| Crystal | Space group | System | Functional | Remark | ¹⁷O A_iso [MHz] | Axial component of the ¹⁷O hyperfine tensor, (A∥ − A_iso)/2 [MHz] | eQV_zz/h at the ¹⁷O nucleus [MHz] | η_Q | Spin-up minus spin-down electron count in the atom's Voronoi cell [electrons] | net p-electron spin within the atom's projector augmented-wave sphere [electrons] |
|---|---|---|---|---|---|---|---|---|---|---|
| polar orthorhombic HfO2 | Pca21, orthorhombic | Ta–H defect pair (Ta_Hf–H_i), charge -1, spin 1/2, about C1 symmetry, nucleus: O with 1 Ta at 2.13 Å and 3 Hf at 2.19 to 2.25 Å, 2.13 Å from the atom with the most spin | HSE | the electron may be partly the host's own | 0.69 | -4.34 | 1.76 | 0.28 | 0.036 | 0.009 |